Computed values

Task: estimate the r²SCAN+rVV10 result for a shorted capacitor of tetragonal (P4mm) BaTiO3 (001) between SrO-ended SrRuO3(001) electrodes (13 cation planes thick, ending in TiO2, cubic perovskite SrRuO3 strained to fit the film, abrupt single-domain model, at the interface that the polarization points toward) (remark: not checked against measurements).
Answer: areal density of contacts between titanium in the film and strontium in the electrode 25.4 per nm², shortest Ti(film)–Sr(electrode) distance 3.39 Å, average contact length d_avg from titanium in the film to strontium in the electrode 3.39 Å, areal density of contacts between barium in the film and strontium in the electrode 6.4 per nm², shortest Ba(film)–Sr(electrode) distance 3.94 Å and average contact length d_avg from barium in the film to strontium in the electrode 3.94 Å

Task: estimate the r²SCAN+rVV10 result for a shorted capacitor of tetragonal (P4mm) PbTiO3 (001) between SrO-ended SrRuO3(001) electrodes (25 cation planes thick, ending in TiO2, cubic perovskite SrRuO3 strained to fit the film, abrupt single-domain model, at the interface that the polarization points toward) (remark: not checked against measurements).
Answer: areal density of contacts between titanium in the film and strontium in the electrode 26.6 per nm², shortest Ti(film)–Sr(electrode) distance 3.43 Å, average contact length d_avg from titanium in the film to strontium in the electrode 3.43 Å, areal density of contacts between lead in the film and strontium in the electrode 6.6 per nm², shortest Pb(film)–Sr(electrode) distance 3.99 Å and average contact length d_avg from lead in the film to strontium in the electrode 3.99 Å